formula  space group  method  E_f [eV/atom]
Cs2NpO2(SO4)2  #14  r2SCAN  -2.2
Eu2MgTaO6  #14  r2SCAN  -3.3
Cu7Ag  #12  r2SCAN  0.1
SrLaIn  #62  r2SCAN  -0.5
CrPO4  Pnma  r2SCAN+U  -2.5
Y6AgGe2S14  #1  r2SCAN  -1.7
MgHg(SO4)2  C2/m  r2SCAN  -1.6
Eu2MgTcO6  C2/m  r2SCAN  -2.7